Relaxed structures from a DFT study of Hf on In's site in InAl3As4 (P-43m)

They can include metastable forms and reference structures, such as a clean host or a free molecule. Learned potentials proposed many of the starting structures, and made any amorphous part.

A periodic cell (Al18As24HfIn5, charge -1), relaxed in HSE06:
48
Lattice="-5.7807 -5.7807 5.7807 -5.7807 5.7807 5.7807 -5.7807 0 -11.5614" pbc="T T T"
As -7.239 1.46 -7.298
As -10.08 4.058 -7.255
Al -8.85 -3.147 -5.989
In -5.811 -0.082 -5.76
Al -8.62 2.789 -5.768
In -11.607 -0.089 -5.713
As -7.391 -1.609 -4.363
As -10.033 1.458 -4.287
As -10.077 -4.272 -4.106
Al -11.474 3 -3.019
Al -5.811 -2.855 -2.941
Al -11.66 -2.8 -2.89
Al -8.641 -0.047 -2.919
Al -2.901 -0.006 -2.917
Al -14.872 0.453 -2.368
As -12.882 1.612 -1.568
As -7.233 -4.262 -1.484
As -10.055 -1.509 -1.511
As -4.272 -1.514 -1.543
As -7.271 1.488 -1.533
As -10.005 4.287 -1.502
Hf -16.98 0.275 -0.283
Al -8.675 -2.891 -0.009
In -11.524 0.029 -0.024
In -5.774 -0.025 -0.027
Al -8.64 2.878 -0.013
As -1.323 -1.319 1.307
As -10.069 -4.297 1.473
As -13.047 -1.493 1.472
As -7.306 -1.492 1.494
As -10.045 1.524 1.508
As -4.255 1.476 1.456
As -7.251 4.271 1.502
Al -2.826 -0.014 2.823
Al -11.546 -2.889 2.877
Al -5.759 -2.879 2.881
Al -14.383 -0.001 2.938
Al -8.682 0.002 2.891
Al -5.801 2.78 2.861
As -4.274 -1.463 4.234
As -7.33 -4.243 4.258
As -10.044 -1.517 4.284
As -7.281 1.453 4.295
In -11.504 0.014 5.801
Al -8.581 2.962 5.756
Al -8.626 -2.819 5.855
As -10.03 1.604 7.235
As -7.449 -1.361 7.447

A periodic cell (Al18As24HfIn5, charge +1), relaxed in DD-RSH-CAM:
48
Lattice="-5.7807 -5.7807 5.7807 -5.7807 5.7807 5.7807 -5.7807 0 -11.5614" pbc="T T T"
As -7.285 1.51 -7.277
Al -8.648 -2.871 -5.806
In -5.777 -0.002 -5.777
Al -8.659 2.886 -5.756
As -10.062 -4.277 -4.285
As -7.283 -1.509 -4.277
As -10.051 1.498 -4.276
Al -11.582 -2.871 -2.875
Al -8.665 -0.006 -2.891
Al -2.907 -0.017 -2.908
Al -11.529 2.885 -2.883
Al -5.782 2.883 -2.888
As -7.285 -4.273 -1.512
As -10.046 -1.513 -1.511
As -4.283 -1.505 -1.511
As -13.054 1.511 -1.512
As -7.288 1.502 -1.508
As -10.049 4.28 -1.502
Al -8.669 -2.9 -0.002
In -11.546 -0.002 -0.008
In -5.789 -0.002 -0.003
Al -8.669 2.884 -0.003
As -10.054 -4.273 1.505
As -13.054 -1.501 1.502
As -7.29 -1.51 1.502
As -1.494 -1.493 1.49
As -10.051 1.502 1.502
As -4.287 1.512 1.507
As -7.288 4.283 1.493
Al -5.759 -2.872 2.868
Al -14.432 -0.018 2.901
Al -8.674 -0.006 2.884
Al -2.904 0.029 2.903
Al -11.559 2.882 2.88
Al -5.812 2.887 2.877
As -7.277 -4.279 4.281
As -10.053 -1.512 4.269
As -4.27 -1.498 4.269
As -7.289 1.498 4.27
Hf -5.783 -5.766 5.784
Al -8.69 -2.871 5.801
In -11.559 -0.004 5.766
In -5.778 0.008 5.776
Al -8.681 2.883 5.75
As -7.288 -1.493 7.286
As -10.056 1.508 7.273
Al -8.657 0.029 8.654
As -10.071 -1.489 10.069

A periodic cell (Al18As24HfIn5, charge -1, net moment 2 μB), relaxed in DD-RSH-CAM with forces of up to 0.11 eV/Å left:
48
Lattice="-5.7807 -5.7807 5.7807 -5.7807 5.7807 5.7807 -5.7807 0 -11.5614" pbc="T T T"
As -10.039 -1.49 -7.3
As -7.273 1.498 -7.289
Al -8.673 -2.901 -5.795
In -5.762 0 -5.786
Al -8.674 2.889 -5.81
As -10.035 -4.279 -4.275
As -7.292 -1.493 -4.294
As -10.036 1.501 -4.279
Al -11.56 -2.905 -2.918
Al -5.786 -2.862 -2.898
Al -14.455 0.002 -2.882
Al -8.659 0.003 -2.886
Al -2.904 -0.003 -2.908
Al -11.556 2.862 -2.893
As -7.296 -4.248 -1.514
As -10.064 -1.502 -1.521
As -4.271 -1.512 -1.5
As -13.06 1.491 -1.5
As -7.279 1.523 -1.51
As -10.05 4.27 -1.519
Al -8.667 -2.853 -0.004
In -11.549 -0.005 0.007
In -5.782 0.001 -0.008
Hf -0.045 0.016 0.047
Al -8.668 2.903 0
As -10.049 -4.25 1.496
As -13.065 -1.515 1.497
As -7.266 -1.503 1.514
As -10.059 1.524 1.508
As -4.283 1.508 1.499
As -7.287 4.276 1.509
Al -11.553 -2.867 2.892
Al -5.767 -2.912 2.907
Al -14.432 -0.005 2.887
Al -8.671 0.004 2.876
Al -2.878 0.029 2.872
Al -5.768 2.893 2.901
As -7.301 -4.285 4.262
As -10.044 -1.493 4.279
As -7.292 1.501 4.268
Al -8.66 -2.903 5.774
In -11.579 -0.001 5.763
In -5.772 0.007 5.774
Al -8.682 2.856 5.788
As -7.287 -1.497 7.275
As -10.072 1.477 7.288
As -7.306 4.242 7.299
As -10.073 -1.465 10.075

A periodic cell (Al18As24HfIn5, net moment 1 μB), relaxed in DD-RSH-CAM with forces of up to 0.13 eV/Å left:
48
Lattice="-5.7807 -5.7807 5.7807 -5.7807 5.7807 5.7807 -5.7807 0 -11.5614" pbc="T T T"
As -7.262 1.495 -7.295
As -10.056 4.248 -7.275
Al -8.642 -2.859 -5.792
In -5.753 0.001 -5.79
Al -8.651 2.865 -5.786
As -10.044 -4.246 -4.295
As -7.265 -1.486 -4.28
As -10.047 1.495 -4.276
Al -11.559 -2.873 -2.89
Al -8.663 0 -2.891
Al -2.889 0 -2.882
Al -11.552 2.876 -2.889
Al -5.781 2.89 -2.89
As -7.295 -4.269 -1.517
As -10.048 -1.499 -1.504
As -4.273 -1.516 -1.51
As -13.063 1.503 -1.505
As -7.283 1.506 -1.505
As -10.042 4.271 -1.518
Al -8.67 -2.89 -0.002
In -11.56 -0.003 -0.001
In -5.775 -0.003 -0.01
Al -8.669 2.89 -0.002
As -10.046 -4.271 1.51
As -13.064 -1.513 1.502
As -7.288 -1.496 1.494
As -10.057 1.507 1.5
As -4.277 1.504 1.5
As -7.296 4.275 1.509
Al -5.783 -2.874 2.882
Al -14.45 0 2.875
Al -8.677 0 2.883
Al -2.881 0.006 2.881
Al -11.561 2.891 2.882
Al -5.79 2.878 2.882
As -7.296 -4.247 4.289
As -10.073 -1.489 4.271
As -4.265 -1.494 4.262
As -7.294 1.495 4.27
Hf -5.781 -5.775 5.78
Al -8.697 -2.86 5.785
In -11.583 0.002 5.778
In -5.779 0 5.775
Al -8.688 2.863 5.782
As -7.294 -1.491 7.291
As -10.079 1.493 7.291
As -7.286 4.249 7.272
Al -8.679 0.006 8.676

A periodic cell (Al18As24HfIn5, charge -3, net moment 2 μB), relaxed in DD-RSH-CAM:
48
Lattice="-5.7807 -5.7807 5.7807 -5.7807 5.7807 5.7807 -5.7807 0 -11.5614" pbc="T T T"
Hf -6.123 0.321 -11.205
As -7.376 1.608 -7.184
Al -8.667 -2.807 -5.843
In -5.803 0.05 -5.828
Al -8.789 2.998 -5.729
As -9.87 -4.251 -4.283
As -7.258 -1.472 -4.287
As -10.057 1.445 -4.279
Al -11.883 -3.262 -3.293
Al -2.913 0.019 -2.964
Al -5.776 -2.881 -2.899
Al -8.694 -0.051 -2.852
Al -11.551 2.789 -2.874
Al -14.564 0.04 -2.774
As -10.138 -1.637 -1.645
As -7.24 -4.267 -1.461
As -4.259 -1.489 -1.502
As -7.282 1.52 -1.54
As -10.068 4.288 -1.536
As -13.055 1.481 -1.439
Al -8.688 -2.823 -0.057
In -11.493 -0.091 -0.046
In -5.764 0.057 0.006
Al -8.682 2.883 -0.02
As -10.067 -4.241 1.454
As -13.044 -1.505 1.53
As -7.281 -1.475 1.469
As -10.062 1.494 1.494
As -7.314 4.283 1.47
As -4.395 1.612 1.577
Al -2.497 0.326 2.482
Al -11.5 -2.835 2.92
Al -5.725 -2.808 2.882
Al -8.724 -0.059 2.904
Al -14.38 0.017 2.91
Al -5.839 2.996 3.001
As -7.264 -4.269 4.089
As -4.13 -1.39 4.127
As -7.304 1.452 4.265
As -9.902 -1.656 4.356
As -4.498 4.479 4.493
In -11.483 -0.101 5.707
In -5.742 -0.098 5.723
Al -8.702 2.793 5.765
Al -8.184 -3.35 6.179
As -10.117 1.48 7.281
As -7.295 4.057 7.285
As -7.355 -1.359 7.355

A periodic cell (Al18As24HfIn5, charge -2, net moment 1 μB), relaxed in DD-RSH-CAM:
48
Lattice="-5.7807 -5.7807 5.7807 -5.7807 5.7807 5.7807 -5.7807 0 -11.5614" pbc="T T T"
As -7.208 1.444 -7.295
Al -8.728 -2.93 -5.811
In -5.657 0.031 -5.721
Al -8.553 2.812 -5.749
As -10.197 -4.418 -4.461
As -7.289 -1.533 -4.354
As -13.041 -1.462 -4.281
As -10.053 1.486 -4.293
Al -11.545 -2.945 -2.966
Al -11.589 2.921 -2.953
Al -5.81 -2.897 -2.92
Al -14.429 0.012 -2.899
Al -8.656 -0.048 -2.932
Al -2.319 -0.427 -2.428
As -7.358 -4.264 -1.557
As -10.052 -1.554 -1.553
As -7.253 1.456 -1.584
As -10.075 4.272 -1.578
As -4.323 -1.555 -1.482
As -15.616 -1.548 -1.456
As -13.058 1.527 -1.535
In -11.571 -0.038 -0.059
Al -8.721 2.803 -0.146
Al -8.735 -2.939 0.04
In -5.694 0.088 0.032
As -7.384 4.194 1.311
As -7.293 -1.461 1.425
As -13.019 -1.525 1.517
As -1.571 -1.508 1.453
As -10.079 1.482 1.46
As -9.882 -4.397 1.658
As -4.422 1.663 1.683
Al -11.475 -2.941 2.834
Al -14.499 0.008 2.795
Al -2.914 0.071 2.825
Al -5.827 -2.815 2.874
Al -8.682 -0.015 2.873
Al -6.123 3.383 3.243
As -4.251 -1.476 4.218
As -10.094 -1.479 4.282
As -7.373 1.509 4.301
As -7.331 -4.023 4.366
Hf -5.99 5.595 5.408
In -11.654 0.004 5.74
In -5.783 0.012 5.713
Al -8.78 2.834 5.84
Al -8.796 -2.822 5.91
As -10.171 1.439 7.343

A periodic cell (Al18As24HfIn5, charge -1), relaxed in DD-RSH-CAM:
48
Lattice="-5.7807 -5.7807 5.7807 -5.7807 5.7807 5.7807 -5.7807 0 -11.5614" pbc="T T T"
As -7.239 1.461 -7.301
As -10.079 4.057 -7.254
Al -8.851 -3.15 -5.99
In -5.812 -0.085 -5.759
Al -8.618 2.787 -5.768
In -11.608 -0.09 -5.711
As -7.398 -1.614 -4.363
As -10.031 1.458 -4.286
As -10.078 -4.272 -4.102
Al -11.471 3.004 -3.023
Al -5.813 -2.854 -2.942
Al -11.661 -2.797 -2.89
Al -8.641 -0.048 -2.919
Al -2.902 -0.006 -2.917
Al -14.866 0.449 -2.373
As -12.881 1.617 -1.573
As -7.233 -4.26 -1.484
As -10.053 -1.51 -1.512
As -4.271 -1.516 -1.545
As -7.272 1.489 -1.535
As -10.002 4.285 -1.503
Hf -16.98 0.276 -0.282
Al -8.676 -2.891 -0.009
In -11.524 0.03 -0.025
In -5.775 -0.026 -0.027
Al -8.639 2.878 -0.013
As -1.322 -1.314 1.304
As -10.069 -4.296 1.474
As -13.049 -1.493 1.473
As -7.307 -1.496 1.498
As -10.044 1.527 1.509
As -4.253 1.477 1.456
As -7.252 4.269 1.504
Al -2.826 -0.014 2.823
Al -11.546 -2.889 2.876
Al -5.759 -2.881 2.883
Al -14.381 -0.001 2.94
Al -8.683 0.002 2.891
Al -5.801 2.779 2.861
As -4.272 -1.465 4.233
As -7.333 -4.243 4.26
As -10.042 -1.519 4.282
As -7.282 1.453 4.294
In -11.502 0.014 5.802
Al -8.58 2.964 5.754
Al -8.626 -2.817 5.857
As -10.026 1.607 7.236
As -7.457 -1.359 7.454
